{"compound": "TiNbAl2", "space_group": "I4/mmm", "system": "temperature: 1600", "method": "PET-MAD", "thermal expansion anisotropy (α_max − α_min along the cell axes) from 300 K to 1600 K in MD with a universal potential [×10⁻⁶ K⁻¹]": 2.2}
{"compound": "Nb2Ni5Cu", "space_group": "P4/mmm", "system": "temperature: 1600", "method": "PET-MAD", "thermal expansion anisotropy (α_max − α_min along the cell axes) from 300 K to 1600 K in MD with a universal potential [×10⁻⁶ K⁻¹]": 16.9}